{"formula": "tantalum niobium nitride Ta3Nb4N7", "sg": "I4/mmm", "case": "substitutional B on the N site (B_N) (site 4 of 4), x_B = 14.3%", "xc": "optB88-vdW", "density of states within about 0.4 eV of the Fermi energy [states/eV per atom]": 0.398}
{"formula": "calcium molybdenum oxide Ca2MoO5", "sg": "C2", "case": "(100) surface, 8.6 Å thick layer", "xc": "HSE06 hybrid DFT", "mean nearest-neighbour (NN) spacing [Å]": 1.934, "distance between the top and bottom atomic planes of the slab [Å]": 7.569, "minimum interatomic distance [Å]": 1.755}
{"formula": "Al2B5N7", "sg": "No. 160", "case": "zinc substituting for boron (site 2 of 5), 20% Zn-doped", "xc": "r2SCAN meta-GGA", "remark": "doubtful: the moment doesn't fit the electron count, so bands are partly filled on this k-mesh", "net μ_spin per cell [Bohr magnetons]": 0.721, "largest single-site spin moment (m_max) [Bohr magnetons]": 0.454}
{"formula": "Ca4MgIn3 intermetallic", "sg": "R-3m", "xc": "r2SCAN meta-GGA", "cell parameter a [Å]": 5.455, "length of lattice vector c [Å]": 26.76}
{"formula": "In2PdPt2Zr3Mg", "sg": "Amm2", "xc": "SevenNet-0 (machine-learned potential)", "G_VRH [GPa]": 21.57, "Young's modulus (Voigt–Reuss–Hill average) [GPa]": 61.02, "ν (Hill average)": 0.415, "polycrystalline longitudinal sound velocity [km/s]": 3.925, "speed of sound (shear waves, polycrystal) [km/s]": 1.497, "Debye temperature (elastic) [K]": 187.4}
{"formula": "tantalum nickel sulfide Ta3NiS6", "sg": "P6322", "xc": "r2SCAN meta-GGA", "density of states within about 0.4 eV of the Fermi energy [states/eV per atom]": 0.358, "spin polarization P close to the Fermi level [%]": 7.64, "largest single-site spin moment (m_max) [Bohr magnetons]": 1.173}
{"formula": "ordered Hf0.5Zr0.5O2", "sg": "I41md", "xc": "mTASK", "calculated largest spacing between adjacent energy levels near the Fermi level [eV]": 5.741, "calculated energy gap between occupied and unoccupied states [eV]": 5.741}
{"formula": "Pt4Cu3Al3 intermetallic", "sg": "P1", "case": "neutral vacant Cu site (Va_Cu) (next to 2 Al, 4 Cu and 5 Pt), 30-atom cell, μi = μi(pure element)", "xc": "r²SCAN+SOC", "remark": "doubtful: it includes the strain energy of another functional's geometry", "defect formation energy [eV]": 1.3}
{"formula": "ordered TiMoS3.5Te0.5", "sg": "P3m1", "xc": "r²SCAN+D3(BJ)", "cell parameter a [Å]": 3.254, "length of lattice vector c [Å]": 25.14}
{"formula": "TiRh4Al5", "sg": "P4/mmm", "case": "neutral Al vacancy (site 2 of 3), 40-atom cell", "xc": "r²SCAN+SOC", "density of states within about 0.4 eV of the Fermi energy [states/eV per atom]": 0.343}
{"formula": "Rh2Al3 intermetallic", "sg": "P-3m1", "case": "(10-10) surface, 10.8 Å thick layer", "xc": "HISS", "remark": "doubtful", "density of states within about 0.2 eV of the Fermi energy [states/eV per atom]": 0.345}
{"formula": "ScPdCu intermetallic", "sg": "Cmcm", "case": "neutral vacant Pd site (Va_Pd), 36-atom cell, μi = μi(pure element)", "xc": "PET-OMat-S (machine-learned potential)", "defect formation energy [eV]": 2.2}